- GaN, Pt_Ga defect, charge 0, spin 3/2, about C3v symmetry, nucleus: Ga with 4 N at 1.93 to 1.95 Å, 3.21 Å from the atom with the most spin, mean of 6 alike: r2SCAN on HSE06 geometries quadrupole coupling eQVzz/h of ⁶⁹Ga -4.51 MHz, net spin on the atom (in its Voronoi cell) 0.009 electrons
- elementary step SiI3N(CH3)2* → N(CH3)2* + SiI3* over silicon-terminated ZrSi2(021) indexed with c < a < b: harmonic transition-state theory on optB88-vdW//rev-vdW-DF2 (remark: the same calculation in rev-vdW-DF2 missed its lab check on barriers; the path may rise further; only an estimate, as no saddle converged) log10 of the forward rate constant in s⁻¹ (200 °C) 11.9, log10 of the forward rate constant in s⁻¹ (300 °C) 11.9, log10 of the forward rate constant in s⁻¹ (400 °C) 11.9, log10 of the backward rate constant in s⁻¹ (300 °C, per site at unit coverages) 1.1, log10 of the reaction probability per collision from the gas (300 °C) 0.0
- NaCl-type Al0.67Sc0.33N with beryllium substituting for 6.25% of the cations and charge-balancing vacancies at 2.08% of the nitrogen positions, no applied stress, one SQS realization with cell contents Al29Sc16Be3N47: LDA (remark: not checked against measurements) lattice constant a 4.176 Å
- gas-phase dissociative ionization e⁻ + Mo(CO)4(SMe2) → Mo(CO)3(SMe2)⁺ + CO + 2 e⁻: PBE0-D3(BJ)//ωB97X-D3(BJ) (remark: not checked against measurements) thermochemical threshold energy at 0 K 8.92 eV
- an isolated pair of neutral Ru and Pb atoms, lowest electronic state found, head-on collision, by centre-of-mass energy: scalar-relativistic PBE0 (remark: not checked against measurements; lacks spin-orbit coupling, which matters here) distance of closest approach (at 1 eV) 2.020 Å, distance of closest approach (at 3 eV) 1.931 Å, distance of closest approach (at 10 eV) 1.760 Å, distance of closest approach (at 30 eV) 1.538 Å, distance of closest approach (at 100 eV) 1.259 Å
- θ-CuAl2(110) homojunction with Al/Al2 terminations and an interfacial C coverage of 11.5 atoms nm⁻², stack order bottom → top, close-packed rows ∥: r2SCAN + Landauer transport (remark: this method missed its lab check on sharp joins of pure metals; an idealized interface; may not be converged; a lower structure may exist) specific resistance 3.00 fΩ m², mean electron reflection probability 72.9 %, Landauer conductance per area 0.2427 ×10¹⁵ S/m²
- sinoite (Si2N2O), H_i–V_O, charge -2, spin 1/2, about C1 symmetry, nucleus: Si with 1 O at 1.65 Å and 3 N at 1.69 to 1.76 Å, 3.4 Å from the atom with the most spin: DD-PBE0 on HSE06 geometries (remark: the isotropic part lacks core polarization) isotropic ²⁹Si hyperfine coupling a -38.6 MHz, axial ²⁹Si hyperfine coupling b (A∥ = a + 2b) -1.36 MHz
- SiH3F on the mixed cobalt/silicon-terminated CoSi (100) surface: optB88-vdW//rev-vdW-DF2 (remark: the same calculation in rev-vdW-DF2 missed its lab check on binding energies; some starts fell apart, so it may be short-lived) harmonic free energy of adsorption at 10 Pa (200 °C) 0.06 eV, harmonic free energy of adsorption at 10 Pa (300 °C) 0.29 eV, harmonic free energy of adsorption at 10 Pa (400 °C) 0.52 eV
- Si (Fd-3m), oxygen interstitial at the 30° Shockley partial, Burgers vector 1/6⟨112⟩, line along ⟨110⟩, glide plane (111), core structure: glide set, with its core atoms paired along the line, one defect per 15.4 Å of line: r²SCAN distance from O to its nearest atom (in the bulk, charge 0) 1.61 Å, Löwdin charge of O (in the bulk, charge 0) -0.81 e, relaxation volume (in the bulk, charge 0) 12.3 Å³
- rocksalt-structured AlN with 16.7% of its cation sites taken by Li and 16.7% by V, no applied stress, one SQS realization with cell contents Al32Li8V8N48: HSE06 on r2SCAN+rVV10 geometries (remark: this method missed its lab check) calculated band gap (counting any defect levels) 1.27 eV
- the reaction CH3C(CH)OH* → CH2C(CH)OH* + H* on Ru(0001): harmonic transition-state theory on RPBE//rev-vdW-DF2 log10 of the forward rate constant in s⁻¹ (200 °C) 7.1, log10 of the forward rate constant in s⁻¹ (300 °C) 8.2, log10 of the forward rate constant in s⁻¹ (400 °C) 9.0, log10 of the backward rate constant in s⁻¹ (300 °C, per site at unit coverages) 6.4
- gaseous TaO2(OH)⁺, doublet, cation of: hydroxodioxotantalum: ωB97X-D3(BJ) Hirshfeld charge on the Ta atom 1.33 e, least positive Hirshfeld charge on one lone O on the central Ta -0.24 e, most positive Hirshfeld charge on one lone O on the central Ta -0.09 e, Hirshfeld charge on the hydroxo ligand 0.00 e, Hirshfeld spin population on the Ta atom -0.06, lowest Hirshfeld spin population on one lone O on the central Ta 0.19
- wurtzite AlN with Ga on 16.7% of the cation sites, stress-free, one quasi-random Al40Ga8N48 cell: HSE06 (remark: the same calculation in r2SCAN+rVV10 missed its lab check) electromechanical coupling kt² 5.4 %
- ordered Hf0.5Zr0.5O2 (Pc), V_Zr defect, polar orthorhombic phase, Hf and Zr in alternate (001) planes, charge -3, spin 1/2, about C1 symmetry, nucleus: Zr with 7 O at 2.03 to 2.28 Å, 3.2 Å from the atom with the most spin: PBEsol on HSE06 geometries (remark: this charge is never the stable one; the isotropic part lacks core polarization) axial ⁹¹Zr hyperfine coupling b (A∥ = a + 2b) -0.16 MHz
- aqueous cleavage of the Hf-O bond of Hf(OH)3-OY(OH)2(H2O) (a cluster model of doped or mixed HfO2) by HF2⁻, explicit solvation by 3 further H2O, 1 mol dm⁻³ etchant, mechanism in which the metal first coordinates the new ligand: PBE0-D3(BJ)/SMD//B3LYP-D4 (remark: this method missed its lab check; no saddle was found, so a constrained structure stands in for it; includes the metal's uptake of water; the metal may hold too few waters; forms with a further bridge, which can be much lower, were left out) Gibbs energy of the third transition state relative to the separated reactants (Hf-O breaks, 25 °C) -77.0 kJ/mol
- clean Cu(111) surface after addition of 1.5 Cl/nm², recoil ejection of CuCl from the surface, kick along the outward normal to the group CuCl as a whole with ligands that it shared with its neighbours, which has 9 Cu-Cu and 2 Cl-Cu bonds to the surface and whose Cu lies 1.84 Å below the highest atom, 0.66 nm² cell at 0 K, one trajectory after a recoil of 4.85 eV: r2SCAN molecular dynamics gain in potential energy (at 199.4 fs) 4.29 eV